| Formula | Case | Theory | Remark | Result |
|---|---|---|---|---|
| polar orthorhombic (Pca21) Hf0.5Zr0.5O2 with Sc on 6.25% of the cation sites, compensating vacancies on 1.56% of the O sites and uncompensated vacancies on 1.56% of the O sites | stress-free, one quasi-random Hf15Zr15Sc2O62 cell, uniform polarization reversal with oxygen crossing the cation planes, through Pbcm | HSE06 on r2SCAN+rVV10 geometries | not checked against measurements | ferroelectric switching barrier 182.8 meV per formula unit |
| gaseous Se(OMe)2 | name: dimethoxoselenium | ωB97M-V//ωB97X-D3(BJ) | - | cation relaxation energy (E_relaxed − E_neutral geometry) -0.46 eV |
| aqueous species VO2F2⁻ | tetrahedral, S = 0 | B3LYP-D4/C-PCM with 12 explicit outer waters | - | average V–F bond length 1.796 Å; average vanadium–oxo bond length 1.615 Å; H-bond count with outer waters (solute as donor) 0.00; nHB accepted from outer-shell waters 7 |
| bare (10-10) face of AlN | F atom (in F4W; bonded to W, and to Al of the surface; one of 2 alike) of reacted WF6 (split into F4W (on Al and N) and 2 × F (on Al)), coverage = 1.08/nm2 | PBEsol ΔSCF on r2SCAN+rVV10 geometries | not checked against measurements; other products may be lower | EB(F 1s) − EB(F 1s, F bonded to W in WF6 gas) -2.72 eV |